DFT results

pair of neutral B and Au atoms in vacuum, most stable electronic state found, E = 0 for the dissociated atoms by scalar-relativistic ωB97M-V (remark: not checked against measurements) => interaction energy at a separation of 0.2 Å 6268.1 eV, interaction energy at a separation of 0.25 Å 3861.3 eV, interaction energy at a separation of 0.3 Å 2538.3 eV, interaction energy at a separation of 0.35 Å 1723.4 eV, interaction energy at a separation of 0.4 Å 1201.3 eV, interaction energy at a separation of 0.45 Å 860.9 eV
MoOCl4 adsorbed on Si-terminated tetragonal MoSi2(112) by detailed balance with unit sticking on RPBE//rev-vdW-DF2 (remark: the same calculation in rev-vdW-DF2 missed its lab check on binding energies; the surface itself rearranges) => base-10 logarithm of the desorption rate constant in s⁻¹ at 200 °C 1.5, base-10 logarithm of the desorption rate constant in s⁻¹ at 300 °C 4.2, base-10 logarithm of the desorption rate constant in s⁻¹ at 400 °C 6.0
iridium monosilicide in No. 62, O diffusing interstitially, along the [010] axis of maximum diffusivity by PBEsol + harmonic transition-state theory on rescaled r²SCAN geometries and vibrations (remark: not checked against measurements; one hop wasn't confirmed by a DFT saddle, so a barrier may be higher; most of the impurity would be trapped at vacancies, so a measured diffusivity would be lower) => common logarithm of the diffusion constant in m² s⁻¹ at 100 °C -8.9, common logarithm of the diffusion constant in m² s⁻¹ at 400 °C -8.0, common logarithm of the diffusion constant in m² s⁻¹ at 800 °C -7.6, apparent activation energy of the diffusion coefficient at 400 °C 0.14 eV, log₁₀ of the diffusivity prefactor in m²/s at 400 °C -7.0
Cl-terminated Ge(100)-(2×1), one Cl per dimer atom, etch step (*Ge)GeCl3 → *GeCl + GeCl2(g) (GeCl2 leaving; once the site has reacted with 2 Cl2), surface area of 1.28 nm² per cell by r²SCAN+rVV10 (remark: this method missed its lab check on barriers; includes the strain of a crowded layer) => energy barrier 0.45 eV, reverse barrier height referenced to the adsorbed products 0.46 eV
Cu2O(100) with 5.6 bridging OH per nm² (a model of copper's native oxide), Mo(C6H6)2 adsorbed, 1.43 nm² cell by optB88-vdW//r²SCAN+rVV10 (remark: not checked against measurements; a structure isn't fully relaxed) => molecular adsorption energy (negative if bound) -0.94 eV
cleavage of the C(OH)<sub>2</sub>–O bond in gas-phase CO(OH)<sub>2</sub>, parent molecule: carbonic acid by CCSD(T)//ωB97X-D3(BJ) (remark: not checked against measurements) => bond cleavage energy at 0 K 6.65 eV
the gas-phase dissociative electron attachment e⁻ + ZnH(NEt2) → Zn(NEt2)⁻ + H by B2GP-PLYP-D3(BJ)//ωB97X-D3(BJ) (remark: not checked against measurements) => reaction threshold energy from thermochemistry at 0 K 2.15 eV
pair of neutral Se and Mo atoms in vacuum, most stable electronic state found, E = 0 for the dissociated atoms by scalar-relativistic ωB97M-V (remark: not checked against measurements) => interaction energy at a separation of 2.2 Å -2.871 eV
monolayer WS<sub>2</sub> on bilayer MoS<sub>2</sub> with the bottom-to-top stacking sequence AbA BaB AcA, bottom-up stacking notation, uppercase anions, strained into a commensurate 1×1 cell by optB86b-vdW (remark: not checked against measurements) => lattice const. 3.164 Å, layer-layer binding energy per vdW interface 25.18 meV Å⁻², electrostatic potential difference (vacuum above minus vacuum below) -22.7 mV, perpendicular 2D polarization P<sub>⊥</sub> (positive from bottom to top) -0.201 pC/m
AlN:La (16.7 cat%), layered hexagonal structure with the layers fixed flat, lattice-matched in plane to wurtzite (0001), biaxially strained by +2%, one SQS supercell (Al<sub>40</sub>La<sub>8</sub>N<sub>48</sub>) by PBEsol (remark: not checked against measurements) => relative energy (wurtzite film = 0) 316.3 meV per formula unit
BEt3 adsorbed on bare Cu(111), coverage 1.14 × 10¹⁴ cm⁻², molecular state by vdW-DF2 (remark: the same calculation in r2SCAN+rVV10 missed its lab check) => binding energy to the surface (negative if bound) -0.59 eV
pair of neutral Al and Bi atoms in vacuum, energies in the center-of-mass system, classical scattering by the repulsive branch of the lowest state identified by scalar-relativistic PBE0 (remark: not checked against measurements) => transport cross section at 100 eV 4.23 Å², transport cross section at 300 eV 2.59 Å², transport cross section at 1000 eV 1.36 Å², transport cross section at 3000 eV 0.676 Å²